DFT results

| Crystal | Space group | Method | V/N [A^3/atom] |
|---|---|---|---|
| CdZnSeTe | Pmm2 | PBE | 29.6 |